Simulation summary

Crystal & Symmetry & System & Functional & Result & experiment \\
\hline
GaCr₂ & I4/mmm & - & DFT-PBEsol & elastic constant C13 147.3 GPa; elastic constant C33 302.6 GPa; elastic constant C44 103.3 GPa; Hill-averaged Poisson ratio 0.284; longitudinal wave velocity of the polycrystalline aggregate 6.666 km s⁻¹; polycrystalline transverse sound velocity 3.663 km s⁻¹ & - \\
ScInO3 & R3c & - & PW91 & elastic constant C13 104.5 GPa; elastic constant C33 214.5 GPa; elastic constant C44 66.26 GPa; Hill-averaged Poisson ratio 0.315; longitudinal wave velocity of the polycrystalline aggregate 6.774 km s⁻¹; polycrystalline transverse sound velocity 3.519 km s⁻¹ & - \\
CuAu-ordered Ga₀.₅Al₀.₅N & - & - & PBE+D3(BJ) & elastic constant C13 145.0 GPa; elastic constant C33 268.3 GPa; elastic constant C44 160.9 GPa; Hill-averaged Poisson ratio 0.253; empirical Vickers hardness estimate 16.82 GPa; longitudinal wave velocity of the polycrystalline aggregate 8.468 km s⁻¹ & - \\
ordered Sn₀.₁₂₅Si₀.₈₇₅ & P4̄m2 & on the lattice of GeSi7 & DFT-PBEsol & elastic constant C13 78.24 GPa; elastic constant C33 145.7 GPa; elastic constant C44 58.59 GPa & - \\
Al₃As₂Sb & I4̄m2 & - & DFT-PBE & elastic constant C13 42.54 GPa; elastic constant C33 92.00 GPa; elastic constant C44 45.32 GPa; Hill-averaged Poisson ratio 0.247; empirical Vickers hardness estimate 5.465 GPa; longitudinal wave velocity of the polycrystalline aggregate 5.333 km s⁻¹ & - \\
YAlN2 & R-3m & - & rev-vdW-DF2 & elastic constant C13 86.62 GPa; elastic constant C33 406.8 GPa; elastic constant C44 99.47 GPa; Hill-averaged Poisson ratio 0.296; longitudinal wave velocity of the polycrystalline aggregate 7.660 km s⁻¹; polycrystalline transverse sound velocity 4.125 km s⁻¹ & - \\
MoTaC₂ & P4/mmm & - & DFT-PBEsol & elastic constant C13 134.5 GPa; elastic constant C33 744.3 GPa; elastic constant C44 167.6 GPa; Hill-averaged Poisson ratio 0.246; longitudinal wave velocity of the polycrystalline aggregate 7.333 km s⁻¹; polycrystalline transverse sound velocity 4.258 km s⁻¹ & - \\
GaYS₃ & R3c & at 0.5 GPa & DFT-PBEsol & elastic constant C13 49.08 GPa; elastic constant C33 64.11 GPa; elastic constant C44 24.39 GPa; Hill-averaged Poisson ratio 0.343; longitudinal wave velocity of the polycrystalline aggregate 5.151 km s⁻¹; polycrystalline transverse sound velocity 2.515 km s⁻¹ & - \\
1T-TaS2 & P-3m1 & - & DFT (LDA) & elastic constant C13 18.65 GPa; elastic constant C33 74.24 GPa; elastic constant C44 28.00 GPa & - \\
ordered AlP₀.₂₅As₀.₇₅ & P4̄m2 & - & DFT-r2SCAN & elastic constant C13 58.71 GPa; elastic constant C33 121.5 GPa; elastic constant C44 59.79 GPa; Hill-averaged Poisson ratio 0.257; empirical Vickers hardness estimate 6.999 GPa; longitudinal wave velocity of the polycrystalline aggregate 6.472 km s⁻¹ & - \\
Cd₂MgSeTe₂ & P3m1 & - & revPBE+D3 & elastic constant C13 32.76 GPa; elastic constant C33 61.92 GPa; elastic constant C44 8.47 GPa; Hill-averaged Poisson ratio 0.392; longitudinal wave velocity of the polycrystalline aggregate 3.324 km s⁻¹; polycrystalline transverse sound velocity 1.402 km s⁻¹ & - \\
ScMgSe₂I & I4̄m2 & - & DFT-PBEsol & elastic constant C13 40.76 GPa; elastic constant C33 90.19 GPa; elastic constant C44 10.35 GPa; Hill-averaged Poisson ratio 0.370; longitudinal wave velocity of the polycrystalline aggregate 3.857 km s⁻¹; polycrystalline transverse sound velocity 1.751 km s⁻¹ & - \\
ZrSi5C6 & P31m & - & DFT-PBE & elastic constant C13 93.53 GPa; elastic constant C33 380.5 GPa; elastic constant C44 119.7 GPa; Hill-averaged Poisson ratio 0.239; longitudinal wave velocity of the polycrystalline aggregate 9.899 km s⁻¹; polycrystalline transverse sound velocity 5.799 km s⁻¹ & - \\
TiAg₂Cs₂Se₄ & P4₂/mcm & - & DFT-PBEsol & elastic constant C13 16.43 GPa; elastic constant C33 35.66 GPa; elastic constant C44 12.74 GPa; Hill-averaged Poisson ratio 0.273; longitudinal wave velocity of the polycrystalline aggregate 2.889 km s⁻¹; polycrystalline transverse sound velocity 1.615 km s⁻¹ & - \\
GaBN2 & R3m & - & DFT-PBEsol & elastic constant C13 113.1 GPa; elastic constant C33 660.7 GPa; elastic constant C44 132.6 GPa; Hill-averaged Poisson ratio 0.269; empirical Vickers hardness estimate 20.28 GPa; longitudinal wave velocity of the polycrystalline aggregate 8.983 km s⁻¹ & - \\
KPb2PCl2 & P-6m2 & - & DFT-r2SCAN & elastic constant C13 22.92 GPa; elastic constant C33 67.41 GPa; elastic constant C44 19.14 GPa & - \\
PbNaO2 & P4/mmm & - & DFT-PBEsol & elastic constant C13 42.41 GPa; elastic constant C33 310.5 GPa; elastic constant C44 49.71 GPa & - \\
TaHfB₂ & P4/mmm & on the lattice of HfTaC2 & DFT-r2SCAN & elastic constant C13 124.9 GPa; elastic constant C33 707.3 GPa; elastic constant C44 124.1 GPa; Hill-averaged Poisson ratio 0.270; longitudinal wave velocity of the polycrystalline aggregate 6.344 km s⁻¹; polycrystalline transverse sound velocity 3.560 km s⁻¹ & - \\
ordered AlSe₀.₇₅S₀.₂₅ & P3m1 & - & PBE+D3(BJ) & elastic constant C13 9.50 GPa; elastic constant C33 36.90 GPa; elastic constant C44 8.40 GPa & - \\
ordered Na₀.₅Li₂.₅As & P3m1 & - & DFT (LDA) & elastic constant C13 10.67 GPa; elastic constant C33 73.95 GPa; elastic constant C44 21.55 GPa; Hill-averaged Poisson ratio 0.192; longitudinal wave velocity of the polycrystalline aggregate 5.380 km s⁻¹; polycrystalline transverse sound velocity 3.324 km s⁻¹ & - \\
La2CoO4 & I4/mmm & - & DFT-PBEsol & elastic constant C13 116.2 GPa; elastic constant C33 274.4 GPa; elastic constant C44 67.35 GPa; largest on-site spin moment 1.308 Bohr magnetons & La2CoO4 (phase not stated): ordered moment = 2.9 μB (single crystal, for Co, same in both magnetic phases, not corrected for zero-point reduction, neutron diffraction) \\
TaP & P-6m2 & on the lattice of MoP & optB88-vdW & elastic constant C13 228.3 GPa; elastic constant C33 553.1 GPa; elastic constant C44 255.6 GPa & - \\
ZnGeN2 & R-3m & - & DFT-PBEsol & elastic constant C13 94.14 GPa; elastic constant C33 419.9 GPa; elastic constant C44 54.47 GPa; Hill-averaged Poisson ratio 0.297; longitudinal wave velocity of the polycrystalline aggregate 6.950 km s⁻¹; polycrystalline transverse sound velocity 3.732 km s⁻¹ & - \\
ScMgS₂I & I4̄m2 & - & DFT-PBE & elastic constant C13 41.69 GPa; elastic constant C33 79.67 GPa; elastic constant C44 14.64 GPa & - \\